Computed values

1. polar orthorhombic Hf₀.₅Zr₀.₅O₂ (space group Pca2₁), Hf₁₆Zr₁₆O₆₄ SQS (one configuration), (111) film strained biaxially by 0%, collective polarization reversal, o-t-o path: r2SCAN+rVV10 (remark: not checked against measurements) activation barrier for ferroelectric switching 62.6 meV per formula unit, half of the polarisation reversal 2P_s along the c-axis 53.8 μC/cm², spontaneous polarisation normal to the film surface, Ps,⊥ 31.4 μC/cm²
2. a free-standing (011) film of 8 cation layers cut from polar orthorhombic (Pca21) ZrO2, polar axis c, with 1 H2O taken up on each face and 1 × (H⁺ taken off on the positive face and H⁺ added on the negative face) per 38 Å² cell: r2SCAN+rVV10 (remark: not checked against measurements) average bond length in cation layer 1 from the positive polar surface 2.092 Å, average bond length in cation layer 2 from the positive polar surface 2.143 Å, average bond length in cation layer 3 from the positive polar surface 2.152 Å, average bond length in cation layer 4 from the positive polar surface 2.149 Å, average bond length in cation layer 5 from the positive polar surface 2.148 Å, average bond length in cation layer 6 from the positive polar surface 2.146 Å
3. surface reaction MoBr(ads) + H(ads) → Mo(ads) + HBr(ads) on Mo(321): harmonic transition-state theory on r2SCAN+rVV10//rev-vdW-DF2 (remark: the same calculation in rev-vdW-DF2 missed its lab check on barriers; no saddle, and the path may rise further) log10(kf/s⁻¹) at 200 °C, per site at unit coverages -18.2, log10(kf/s⁻¹) at 300 °C, per site at unit coverages -12.5, log10(kf/s⁻¹) at 400 °C, per site at unit coverages -8.5
4. La2O3 [P-3m1], A-type structure, in shear on (10-11) along [-12-10], other stresses relaxed: DFT (r2SCAN) (remark: this method missed its lab check; the indices depend on the axes' setting, which may be turned 180° about c from the usual one) ideal shear strength (first maximum of the true stress) 4.66 GPa, normalized ideal shear strength τ_max/G 0.236
5. α-cristobalite SiO2(101) with 4.9 single silanols per nm², band of the Si-O stretch of OH bonded to Hf and Si (mixed with the motion of the slab's own bonds; one mode per cell) at the reacting site before the step O-HfCl3* + NH3 → O-HfCl2(NH2)* + HCl (earlier: HfCl4 binds at O-H and loses Cl as HCl), 1.6 nm² cell: r2SCAN+rVV10 (remark: such values missed their lab check in r2SCAN+rVV10; less sure, as it couples to atoms that were held) band position (harmonic approximation) 830 cm^-1, harmonic vibrational frequency upon H-to-D isotopic substitution 808 cm^-1
6. protonolysis reaction GaF₃(g) + CH₃OH(g) → Ga(CH₃O)F₂(g) + HF(g): ωB97X-D3(BJ) length of the newly formed Ga–O bond in the first product 1.75 Å, Ga–O Mayer bond order in the first product (new bond) 1.18, charge on Ga in the first product from Hirshfeld population analysis 0.77 e, r(H–F) for the bond formed in the second product 0.93 Å, Mayer's bond order for the new hydrogen-fluorine bond in the second-listed product 0.97
7. non-polar orthorhombic (Pbcn) HfO2 with Ce on 6.25% of the cation sites, clamped to the polar phase's (111) plane at +3% biaxial strain, in its own lowest orientation, one quasi-random Hf30Ce2O64 cell: DFT (r2SCAN) (remark: not checked against measurements) energy relative to the polar orthorhombic Pca2_1 film -6.8 meV per formula unit
8. amorphous phase of InGaZnO₄ (3 K/ps quench), O atom (bonded to 2 Ga and 1 Zn at 1.86 to 1.94 Å), defect-free, melt-quenched sample 1: DFT (r2SCAN) (remark: such values missed their lab check; a learned potential made the glass) ¹⁷O quadrupolar coupling constant C_Q 4.40 MHz, quadrupolar asymmetry 0.61
9. LuSi [Cmcm], silicon monovacancy (VSi): DFT (r2SCAN) (remark: this method missed its lab check on diffusion in compounds) migration energy along the c axis 0.86 eV, activation energy for diffusion along c (formation + migration), stoichiometric crystal at 300 °C 2.97 eV
10. clean TiN(100) surface, C atom (bonded to 2 H, N and C) of intact adsorbed BuNH2, 0.86 nm⁻² coverage: r2SCAN ΔSCF on r2SCAN+rVV10 geometries (remark: its lab check passed, but had no case like this; the hole is probably overscreened in this small cell) binding energy Eb of the carbon 1s level with respect to the Fermi energy after calibration to one experimental line 287.46 eV
11. aqueous cleavage of the Si-H bond of Si(OSiH3)3-H (a cluster model of silicon's native oxide) by HF with HCl, 3 additional explicit water molecules, 1 M preassociated etchant, associative pathway: ωB97M-V/C-PCM//B3LYP-D4 (remark: this method missed its lab check) Δ‡G at 25 °C (greatest increase from the reactants or any preceding local minimum) 93.9 kJ mol⁻¹, log₁₀(k_TST/s⁻¹) per bond (25 °C, [preassociated etchant] = 1 M) -3.7
12. Ni₄LuAs₂ [P4₂/mnm], structure optimized with r2SCAN: LAK areal ballistic conductance for transport normal to the (001) plane 0.566 ×10¹⁵ S/m², areal ballistic conductance for transport normal to the (100) plane 0.354 ×10¹⁵ S/m², areal ballistic conductance for transport normal to the (110) plane 0.374 ×10¹⁵ S/m², areal ballistic conductance for transport normal to the (101) plane 0.530 ×10¹⁵ S/m², areal ballistic conductance for transport normal to the (111) plane 0.505 ×10¹⁵ S/m²
13. pristine Cu(111), reaction HfCp(NMe2)3 → C11H22HfN3* + H* (by C-H scission; HfCp(NMe2)3 = (cyclopentadienyl)tris(dimethylamido)hafnium) at a full inhibitor layer of 2,2,6,6-tetramethyl-3,5-heptanedione (enol) (bound by Hthd → C11H19O2* + ½ H2; 1.3 per nm²), surface cell area 1.48 nm²: rev-vdW-DF2//r2SCAN+rVV10 (remark: not checked against measurements; a product has no bond to the surface, and might desorb; the inhibitors move aside, over an unknown barrier) energy of the adsorbed products relative to the separated reactants 0.26 eV
14. nitrided SiO₂ film on the Si(001) substrate, Si atom (bonded to 1 O at 1.64 Å, 1 F at 1.66 Å and 2 Si at 2.33 Å; bonded to the added F; 1.3 Å into the Si from the interface) at a regular Si-Si bond with added F (charge +1; 1.2 Å into the Si from the interface) in a stack: PBEsol ΔSCF on HSE06 geometries (remark: atoms' shifts narrowly missed their lab check; one small model of the interface; the frozen core made Si's shifts 12% too large in test molecules) ΔBE(Si 2p) vs. the interior mean of defect-free Si 2.40 eV, initial-state contribution to the Si 2p core-level shift relative to the mean line position inside the defect-free Si 1.77 eV, core-hole relaxation contribution to the Si 2p photoelectron binding-energy shift, with zero at the mean line inside the defect-free silicon 0.63 eV
15. TiSi₂ [Cmcm], 0.2 atomic percent excess titanium: RPBE + transition-state theory with r2SCAN vibrations (remark: the same calculation in r2SCAN missed its lab check on diffusion in compounds; leaves out a mechanism that could be faster; a lower path may exist) activation energy for net-transport (not tracer) diffusion of Ti along the b axis at 300 °C 5.38 eV, log₁₀(Db / cm² s⁻¹) for net Ti transport at 100 °C (non-tracer) -68.3, log₁₀(Db / cm² s⁻¹) for net Ti transport at 300 °C (non-tracer) -43.1, log₁₀(Db / cm² s⁻¹) for net Ti transport at 400 °C (non-tracer) -36.1
16. amorphous Ga-Zn oxide (Ga:Zn = 5:1), Ga atom (bonded to 5 O; 3.92 Å from the defect) at an O vacancy holding one H (charge -1; as H on metal; the missing O was bonded to 2 Ga and 1 Zn; nearest metals Ga at 1.2 Å, Ga at 1.8 Å, Zn at 2.5 Å, Ga at 3.3 Å and Ga at 3.3 Å): LAK on r2SCAN geometries (remark: such values missed their lab check; a learned potential made the glass; metals trap two of the electrons, and in HSE06 such forms are almost never as stable as charge +1; the sign means little, as η is near 1) ⁷¹Ga quadrupolar coupling constant C_Q 9.1 MHz
17. CuCl₂(001) surface, reaction Cu(C2H5)2* → Cu vacancy + Cu(C2H5)2(g) at a top Cu atom (originally bonded to 4 Cl), 1.67 nm² supercell: RPBE//r2SCAN+rVV10 (remark: not checked against measurements; a lower magnetic state may exist; a state may be metastable; an electron also moves, which the equation doesn't show; its electronic state is in doubt) etch product desorption energy 1.45 eV
18. beryllium–indium neutral-atom pair in isolation, ΔE = E_pair − ΣE_atom, lowest electronic state identified: scalar-relativistic ωB97M-V (remark: not checked against measurements) pair potential V(r) at r = 0.9 Å 62.68 eV, pair potential V(r) at r = 1 Å 41.12 eV, pair potential V(r) at r = 1.1 Å 27.83 eV, pair potential V(r) at r = 1.2 Å 19.25 eV, pair potential V(r) at r = 1.3 Å 13.48 eV, pair potential V(r) at r = 1.4 Å 9.484 eV
19. cubic BAs [F-43m], S on As's site: DFT (r2SCAN) number of unpaired electrons per defect of charge +1 0.0, number of unpaired electrons per defect of charge 0 1, μ_S in the PAW sphere at defect charge state q = 0 0.07 Bohr magnetons
20. the gas-phase dissociative ionization e⁻ + GeHF2 → GeF2⁺ + H + 2 e⁻: CCSD(T)//ωB97X-D3(BJ) (remark: not checked against measurements) thermochemical threshold at 0 K 12.59 eV
21. clean NiSi(010) slab (Miller indices referred to the Pnma cell with b shortest), C atom (bonded to 2 H, C and S) of intact adsorbed EtSH, 0.89 nm⁻² coverage: RPBE ΔSCF on r2SCAN+rVV10 geometries (remark: not checked against measurements; the thin slab distorts; the surface is metastable, as it has a lower form; at best metastable, as a reacted form is lower) core-level C 1s binding-energy shift (relative to C bonded to 2 H, C and S in gaseous EtSH, after adding the adsorbate-free surface's work function) -1.41 eV
22. rhombohedral perovskite AlLaO₃, ruthenium-for-aluminum substitution (RuAl): DD-RSH-CAM (remark: a further charge may be stable) lowest stable defect charge state -1 e
23. β-Si₃N₄ [P6₃/m], magnesium-for-silicon substitution (MgSi): DFT (r2SCAN) (remark: this charge state isn't settled) shortest Mg–N bond length, q = 0 1.92 Å, displacement of Mg from the lattice site in charge state 0 0.07 Å
24. subsurface interstitial N under the Si-terminated ZrSi2(021) surface, axes c < a < b, 1.6 N atoms/nm², most stable site 2.58 to 5.16 Å deep: r2SCAN+rVV10 on rescaled rev-vdW-DF2 geometries (remark: the same calculation in rev-vdW-DF2 missed its lab check on pure metals) formation energy of absorbed N from gas-phase NH₃ with 3/2 H₂(g) as by-product (negative means exothermic) 2.06 eV, E − E(N on surface) 2.25 eV